titanium disulphide in C2/m, #12 was studied in rev-vdW-DF2, where its formation energy equals -1.28 eV per atom. Experiment gives TiS2 (A (low-temperature solid), P-3m1) a formation enthalpy of -407.1 kJ/mol (298 K).
Fe4PtPdNi2 in Cmmm, #65 was studied in MACE-MPA-0 (machine-learned potential), where its formation energy equals -0.08 eV per atom.
Within RPA@PBEsol, Co2AgNi in P4/mmm (remark: doubtful: it includes the strain energy of another functional's geometry) is found to have a formation energy of 0.28 eV per atom.
Within HSE06, HfTi2Cu in P4/mmm (remark: doubtful: it includes the strain energy of another functional's geometry) is found to have a formation energy of 0.03 eV per atom.
ZrV2S in Cmcm, #63 was studied in optB88-vdW (remark: doubtful: it includes the strain energy of another functional's geometry), where its formation energy equals -0.77 eV per atom.
Fe6CoPt2Ni in P4mm, #99 was studied in PBEsol, where its formation energy equals -0.06 eV per atom.
Within r2SCAN, ZnInAlTe4 in I-4, #82 is found to have a formation energy of -0.54 eV per atom.
PtZr in Pm-3m was studied in TPSS (remark: doubtful: it includes the strain energy of another functional's geometry), where its formation energy equals -0.91 eV per atom. Experiment gives PtZr (Cmcm) a formation enthalpy of -190 kJ/mol.
Pd2AgSn in P4/mmm, #123 was studied in r2SCAN (remark: doubtful: it relaxed to a cell whose proportions differ from the given one's by over 8%), where its formation energy equals -0.33 eV per atom.
InGa3PBi3 in Pmm2, #25 was studied in PBEsol, where its formation energy equals 0.02 eV per atom.
Within LDA, NbWCoCu in Pmm2, #25 is found to have a formation energy of 0.09 eV per atom.
URhAl in P-62m, #189 was studied in PET-OMat-S (machine-learned potential), where its formation energy equals -0.56 eV per atom.
Bi4Sb2Se9 in Cm, #8 was studied in MS-PBEl (remark: doubtful: it includes the strain energy of another functional's geometry), where its formation energy equals -0.26 eV per atom.
BaWAs3 in C2/m was studied in LDA (remark: doubtful: it includes the strain energy of another functional's geometry), where its formation energy equals -0.24 eV per atom.
Within MACE-MPA-0 (machine-learned potential), CaTa2O6 in C2/m is found to have a formation energy of -3.18 eV per atom.
TiRu5CoAl5 in I-4m2, #119 was studied in HSE06 (remark: doubtful: it includes the strain energy of another functional's geometry), where its formation energy equals -0.83 eV per atom.
Within PET-MAD-S 1.6 (machine-learned potential), HfZr2S2Te3Se in P1, #1 (remark: doubtful: it includes the strain energy of another functional's geometry) is found to have a formation energy of -1.39 eV per atom.
Within OFR2, Ni2C in P42/mnm, #136 (remark: doubtful: it includes the strain energy of another functional's geometry) is found to have a formation energy of 0.11 eV per atom.
TaIr3O8 in R-3, #148 was studied in PBEsol, where its formation energy equals -1.30 eV per atom.
Within r2SCAN+rVV10, Y3CoAg2 in P4/mmm, #123 (remark: doubtful: it includes the strain energy of another functional's geometry) is found to have a formation energy of -0.28 eV per atom.
Within PET-OMat-S+D3(BJ) (machine-learned potential), Mg2Ga2S5 in P-3m1, #164 is found to have a formation energy of -1.14 eV per atom.
Within AM05, BaCrV2O8 in P-3m1, #164 (remark: doubtful: it includes the strain energy of another functional's geometry) is found to have a formation energy of -2.49 eV per atom.
Within r2SCAN, MnNi3 in I4/mmm, #139 (remark: doubtful) is found to have a formation energy of -0.18 eV per atom.
As4SeO7 in P-1, #2 was studied in r2SCAN+D3(BJ), where its formation energy equals -1.08 eV per atom.
SrPbMgH6 in P3m1, #156 was studied in WC, where its formation energy equals -0.20 eV per atom.
Hf2BiN in R3m was studied in LAK (remark: doubtful: it includes the strain energy of another functional's geometry), where its formation energy equals -0.65 eV per atom.
KCN in Pmmn was studied in HSE06, where its formation energy equals -0.30 eV per atom. In experiments on KCN (Fm-3m), the formation enthalpy is -113 kJ/mol, or -0.3904 eV/atom (298 K).
Within PBEsol, Cs3ReO4 in I-42m is found to have a formation energy of -1.67 eV per atom.
Cs2CuIrCl6 in Fm-3m, #225 was studied in PBEsol, where its formation energy equals -1.13 eV per atom.
AuSi6F5 in Cmcm, #63 was studied in r2SCAN+D3(BJ), where its formation energy equals -1.04 eV per atom.
Ag3CuSe2 in R32, #155 was studied in TPSS (remark: doubtful: it includes the strain energy of another functional's geometry), where its formation energy equals 0.01 eV per atom.
Within HSE06, zinc nitride fluoride in I41/amd, #141 (remark: doubtful: it includes the strain energy of another functional's geometry) is found to have a formation energy of -0.85 eV per atom.